Compound, Symmetry, Theory, Result
CeNiSi2, Cmcm, DFT-r2SCAN, "electrons per atom (filled shells, Si 3p) 2.8; band centre from the Fermi level (filled shells, Si 3p) -3.39 eV"
orthorhombic GaSc4GeO, Cmcm, DFT-r2SCAN, "electrons per atom (filled shells, Sc 3d) 1.7; band centre from the Fermi level (filled shells, Sc 3d) -2.30 eV; electrons per atom (filled shells, Ga 4s) 1.3; band centre from the Fermi level (filled shells, Ga 4s) -6.49 eV; electrons per atom (filled shells, Ga 4p) 2.9; band centre from the Fermi level (filled shells, Ga 4p) -1.76 eV"
orthorhombic HfCu3S4, Amm2, DFT-r2SCAN, "electrons per atom (filled shells, Cu 3d) 9.6; band centre from the Fermi level (filled shells, Cu 3d) -2.22 eV; electrons per atom (filled shells, Hf 5d) 2.7; electrons per atom (filled shells, S 3p) 4.8; band centre from the Fermi level (filled shells, S 3p) -3.75 eV"
orthorhombic Al4Ag2Ba, Cmmm, DFT-r2SCAN, "electrons per atom (filled shells, Ba 5p) 6.0; band centre from the Fermi level (filled shells, Ba 5p) -13.51 eV; electrons per atom (filled shells, Ag 4d) 9.8; band centre from the Fermi level (filled shells, Ag 4d) -5.49 eV; electrons per atom (filled shells, Al 3p) 2.2; band centre from the Fermi level (filled shells, Al 3p) -3.57 eV"
tetragonal YBaS2F, P4/mmm, r2SCAN+rVV10, "electrons per atom (filled shells, Ba 5p) 6.0; band centre from the valence band top (filled shells, Ba 5p) -12.59 eV; electrons per atom (filled shells, Y 4d) 1.6; band centre from the valence band top (filled shells, Y 4d) -3.65 eV; electrons per atom (filled shells, S 3p) 5.1; band centre from the valence band top (filled shells, S 3p) -1.53 eV"
tetragonal AlGaPtRh, P4mm, DFT-r2SCAN, "electrons per atom (filled shells, Ga 4p) 2.1; band centre from the Fermi level (filled shells, Ga 4p) -5.13 eV; electrons per atom (filled shells, Al 3p) 2.1; band centre from the Fermi level (filled shells, Al 3p) -5.14 eV"
triclinic Ti20Se19, P1, DFT-r2SCAN, "electrons per atom (filled shells, Ti 3d) 3.0; band centre from the Fermi level (filled shells, Ti 3d) -2.06 eV; electrons per atom (filled shells, Se 4p) 4.6; band centre from the Fermi level (filled shells, Se 4p) -4.86 eV"
C19H19FeN, P21, r2SCAN+rVV10, "electrons per atom (filled shells, N 2p) 3.6; band centre from the valence band top (filled shells, N 2p) -3.72 eV; electrons per atom (filled shells, H 1s) 0.7; band centre from the valence band top (filled shells, H 1s) -6.43 eV; electrons per atom (filled shells, Fe 3d) 6.7; band centre from the valence band top (filled shells, Fe 3d) -0.61 eV"
tetragonal Cu2YTlF8, I422, r2SCAN+U, "electrons per atom (filled shells, Tl 6s) 1.9; band centre from the valence band top (filled shells, Tl 6s) -1.42 eV; electrons per atom (filled shells, Tl 6p) 0.4; band centre from the valence band top (filled shells, Tl 6p) -3.52 eV; electrons per atom (filled shells, Y 4d) 0.9; band centre from the valence band top (filled shells, Y 4d) -4.11 eV"
Zr3PtGa3, C2/m, DFT-r2SCAN, "electrons per atom (filled shells, Ga 4p) 2.4; band centre from the Fermi level (filled shells, Ga 4p) -2.68 eV"
tetragonal U6Pd4Rb2S17, P4/mnc, DFT-r2SCAN, "electrons per atom (filled shells, Rb 4p) 6.0; band centre from the valence band top (filled shells, Rb 4p) -11.01 eV; electrons per atom (filled shells, Pd 4d) 8.8; band centre from the valence band top (filled shells, Pd 4d) -3.35 eV; electrons per atom (filled shells, U 6d) 2.4; electrons per atom (filled shells, U 5f) 2.8"
Pd(IO3)2, Pbca, r2SCAN+rVV10, "electrons per atom (filled shells, Pd 4d) 8.5; band centre from the valence band top (filled shells, Pd 4d) -1.52 eV; electrons per atom (filled shells, I 5p) 2.2; band centre from the valence band top (filled shells, I 5p) -6.21 eV; electrons per atom (filled shells, O 2p) 4.8; band centre from the valence band top (filled shells, O 2p) -3.73 eV"
cubic ZnIrRhFe, F-43m, DFT-r2SCAN, "electrons per atom (filled shells, Zn 3d) 10; band centre from the Fermi level (filled shells, Zn 3d) -6.89 eV"
orthorhombic GaRhY, Pnma, DFT-r2SCAN, "electrons per atom (filled shells, Ga 4p) 2.2; band centre from the Fermi level (filled shells, Ga 4p) -2.60 eV"
tetragonal Pd2ScY2, P4/mbm, DFT-r2SCAN, "electrons per atom (filled shells, Y 4d) 2.0; band centre from the Fermi level (filled shells, Y 4d) -2.22 eV; electrons per atom (filled shells, Sc 3d) 1.7; band centre from the Fermi level (filled shells, Sc 3d) -1.54 eV; electrons per atom (filled shells, Pd 4d) 9.3; band centre from the Fermi level (filled shells, Pd 4d) -3.69 eV"
In3Ga3Bi, R-3, DFT-r2SCAN, "electrons per atom (filled shells, In 5s) 1.3; band centre from the Fermi level (filled shells, In 5s) -4.52 eV; electrons per atom (filled shells, In 5p) 1.6; band centre from the Fermi level (filled shells, In 5p) -3.77 eV; electrons per atom (filled shells, Ga 4s) 1.3; band centre from the Fermi level (filled shells, Ga 4s) -5.43 eV"
trigonal WInLaO6, P-31c, DFT-r2SCAN, "electrons per atom (filled shells, In 5p) 0.6; band centre from the valence band top (filled shells, In 5p) -3.12 eV; electrons per atom (filled shells, W 5d) 3.0; band centre from the valence band top (filled shells, W 5d) -4.00 eV; electrons per atom (filled shells, O 2p) 4.8; band centre from the valence band top (filled shells, O 2p) -1.91 eV"
tetragonal ZnNi3Ca2Ge4, P-4m2, DFT-r2SCAN, "electrons per atom (filled shells, Ni 3d) 8.9; band centre from the Fermi level (filled shells, Ni 3d) -2.00 eV; electrons per atom (filled shells, Zn 3d) 9.9; band centre from the Fermi level (filled shells, Zn 3d) -7.60 eV; electrons per atom (filled shells, Ge 4s) 1.6; band centre from the Fermi level (filled shells, Ge 4s) -8.88 eV"
triclinic B4C, P1, DFT-r2SCAN, "electrons per atom (filled shells, B 2p) 2.3; band centre from the Fermi level (filled shells, B 2p) -5.49 eV; electrons per atom (filled shells, C 2p) 3.0; band centre from the Fermi level (filled shells, C 2p) -4.88 eV"
orthorhombic Y7GeS5, Cmcm, DFT-r2SCAN, "electrons per atom (filled shells, Y 4d) 2.1; electrons per atom (filled shells, Ge 4s) 1.4; band centre from the Fermi level (filled shells, Ge 4s) -8.46 eV; electrons per atom (filled shells, Ge 4p) 3.2; band centre from the Fermi level (filled shells, Ge 4p) -2.24 eV; electrons per atom (filled shells, S 3p) 4.6"
triclinic C16H16N2O2S, P-1, r2SCAN+rVV10, "electrons per atom (filled shells, N 2p) 3.6; band centre from the valence band top (filled shells, N 2p) -6.38 eV; electrons per atom (filled shells, S 3p) 4.4; band centre from the valence band top (filled shells, S 3p) -1.35 eV"
cubic Ru2NbSc, Fm-3m, DFT-r2SCAN, "electrons per atom (filled shells, Sc 3d) 1.8; band centre from the Fermi level (filled shells, Sc 3d) -2.83 eV; electrons per atom (filled shells, Nb 4d) 4.0; band centre from the Fermi level (filled shells, Nb 4d) -3.19 eV; electrons per atom (filled shells, Ru 4d) 7.4; band centre from the Fermi level (filled shells, Ru 4d) -2.96 eV"
orthorhombic IrBaAs2, Cmcm, DFT-r2SCAN, "electrons per atom (filled shells, Ba 5p) 6.0; band centre from the Fermi level (filled shells, Ba 5p) -13.25 eV; electrons per atom (filled shells, Ir 5d) 8.1; band centre from the Fermi level (filled shells, Ir 5d) -2.97 eV; electrons per atom (filled shells, As 4s) 1.7; band centre from the Fermi level (filled shells, As 4s) -11.23 eV"
monoclinic Sn4Ba3Ge2, C2/m, DFT-r2SCAN, "electrons per atom (filled shells, Ba 5p) 5.9; band centre from the Fermi level (filled shells, Ba 5p) -14.29 eV; electrons per atom (filled shells, Sn 5s) 1.5; band centre from the Fermi level (filled shells, Sn 5s) -7.52 eV; electrons per atom (filled shells, Sn 5p) 3.0; band centre from the Fermi level (filled shells, Sn 5p) -2.69 eV"